At the PBEsol level, the cesium lithium gallium fluoride Cs2LiGaF6 (Fm-3m, no. 225) (remark: doubtful: the cell is unstable against strain in DFT) shows an elastic constant C11 of 33.40 GPa, an elastic constant C12 of 45.23 GPa and an elastic constant C44 of 32.57 GPa. At the HSE06 level, BaLaFeTaO6 (Cm, no. 8) (same cell size and shape as BaLaFeBiO6) shows a theoretical band gap of 2.78 eV. At the r2SCAN0 level, Cu2MnSiS3Se (Cm, no. 8) (at a pressure of 5 GPa) shows a net magnetic moment of 0.62 μB/atom. According to PBEsol, the titanium vanadium oxide TiVO4 (Pmc21, no. 26) has a bulk modulus of 84 GPa. At the HSE06 level, MgHg2STe2 (Cm, no. 8) (at a pressure of 1 GPa) shows a lattice constant a of 14.65 Å, a lattice constant b of 4.446 Å, a lattice constant c of 6.202 Å, a density of 6.458 g/cm³, a mean distance to the nearest neighbour of 2.594 Å and a shortest distance from Mg to its first shell of neighbours of 2.415 Å. According to r²SCAN, Pt2In (P63/mmc) (-1% biaxial strain in the (0001) plane) has a density of states within about 0.2 eV of the Fermi level of 0.249 states/eV per atom, an energy relative to the unstrained cell of 4.491 meV/atom and a mean in-plane stress, positive in tension of -4.344 GPa. At the PBEsol level, Zr4B2SbS (P-6m2, no. 187) shows a formation energy of -1.03 eV/atom. At the r²SCAN level, the sodium indium aluminum telluride Na2InAlTe4 (I-4, no. 82) shows an elastic constant C13 of 20.93 GPa, an elastic constant C33 of 19.98 GPa, an elastic constant C44 of 12.21 GPa, a Poisson's ratio (Hill average) of 0.358, a longitudinal speed of sound in a polycrystal of 2.820 km/s and a transverse speed of sound in a polycrystal of 1.327 km/s. According to r²SCAN, CuC2N3 (Pnma) (remark: doubtful) has a mean electron effective mass of 0.62 m_e. At the HSE06 level, MgAu2SiSe4 (I-42m, no. 121) shows a theoretical band gap of 0.86 eV. At the rev-vdW-DF2 level, the tungsten arsenide WAs (I41md, no. 109) shows a volume of 16.5 Å³/atom. According to r²SCAN, Nb5MoC3N3 (P3m1) has a volume of 11.0 Å³/atom. According to rev-vdW-DF2, Ga4Al2P3As3 (Pm, no. 6) (+2.4% axial strain in the [100] direction) has a theoretical smallest direct gap of 1.006 eV. At the MACE-MPA-0 (machine-learned potential) level, La2Ni2O5 (Pbam) shows a lowest optical phonon at the zone centre (negative if imaginary) of 54.07 cm⁻¹. At the WC level, Mg2ZnSe2Te (Cmc21, no. 36) shows a hole mass (harmonic mean over directions) of 0.429 m_e. According to LDA, Ta3W (Immm) has a volume of 16.8 Å³/atom. At the HSE06 level, ScGa3N2As2 (Cm, no. 8) (at a pressure of 3 GPa) shows a theoretical smallest direct gap of 0.700 eV. At the r²SCAN level, the Ru-Rh-Ni-Ga compound Ru2RhNi2Ga5 (R-3m, no. 166) (-1% axial strain in the [0001] direction) shows a volume of 12.9 Å³/atom. According to SevenNet-l3i5+D3(BJ) (machine-learned potential), the rubidium lanthanum indium oxide Rb2LaInO4 (P2/m, no. 10) (same cell size and shape as Rb2LaYO4) has a shear modulus (Hill average) of 32.95 GPa, a Young's modulus (Hill average) of 84.17 GPa, a Poisson's ratio (Hill average) of 0.277, a longitudinal speed of sound in a polycrystal of 4.396 km/s, a transverse speed of sound in a polycrystal of 2.441 km/s and an elastic Debye temperature of 306.9 K. According to r²SCAN, the lutetium oxide Lu3O (P63/mcm, no. 193) ((10-10) in-plane biaxial strain of -0.8%) has a density of states within about 0.2 eV of the Fermi level of 0.852 states/eV per atom, an energy relative to the unstrained cell of 1.295 meV/atom and a mean in-plane stress, positive in tension of -1.204 GPa. According to vdW-DF2, TiBr2I2 (Cmmm) (+3.6% shear strain between [001] and [100]) (remark: doubtful: the gap is so narrow that the bands may be inverted) has a mean electron effective mass of 0.52 m_e. At the PBEsol level, the strontium technetium oxide Sr2TcO4 (I4/mmm, no. 139) shows a volume of 13.4 Å³/atom. At the Stillinger-Weber (force field) level, Cd3ZnSe2Te2 (R3m, no. 160) shows a shear modulus (Hill average) of 24.20 GPa, a Young's modulus (Hill average) of 62.42 GPa, an elastic constant C11 of 84.06 GPa, an elastic constant C12 of 33.26 GPa, an elastic constant C13 of 30.82 GPa and an elastic constant C33 of 87.18 GPa. At the PBEsol+DMFT level, A15 Cr3Ge shows a largest lasting moment of a d shell in the paramagnet of 0.186 μB, a largest instantaneous moment of a d shell of 1.956 μB and a mass enhancement of the quasiparticles of 1.278.